Formula  Symmetry  System  Theory  Remark  Result
tetragonal LaCuGa₃(100)  I4mm, #107  4.2 Å thick film  PBEsol  doubtful  average DOS within approximately ±0.2 eV of the Fermi level 0.470 states/eV per atom
tetragonal VCr₂Mn(100)  I4/mmm, #139  6.0 Å thick film  PBEsol  doubtful  average DOS within approximately ±0.2 eV of the Fermi level 1.150 states/eV per atom; degree of spin polarisation around EF -9.45 %; highest spin moment of any atom 1.485 Bohr magnetons
PtNiCu2Al6  Cm  (010) surface, 6.2 Å film  MS0  -  average DOS within approximately ±0.2 eV of the Fermi level 0.397 states/eV per atom
Zr4RuAlC2  P-6m2  -  HSE06  -  average DOS within approximately ±0.2 eV of the Fermi level 0.513 states/eV per atom
orthorhombic VIr₅(100)  Cmmm, #65  7.6 Å thick film  r2SCAN+SOC  -  average DOS within approximately ±0.2 eV of the Fermi level 1.047 states/eV per atom
Mg₂ZnO₃  -  thin (001)-oriented layer, thickness ≈ 13 Å, indexed as {100} in the underlying cubic cell, Cu substituted for the outermost Zn  HLE17  -  average DOS within approximately ±0.2 eV of the Fermi level 0.383 states/eV per atom
tetragonal LaAuAgGe₂(100)  I4̄m2, #119  4.4 Å thick film  r2SCAN  -  average DOS within approximately ±0.2 eV of the Fermi level 0.372 states/eV per atom
cubic dimanganese arsenide (Mn₂As)  F4̄3m, #216  (110) face, 3.9 Å thick film  PBEsol  doubtful  average DOS within approximately ±0.2 eV of the Fermi level 0.871 states/eV per atom; degree of spin polarisation around EF 9.48 %; highest spin moment of any atom 2.939 Bohr magnetons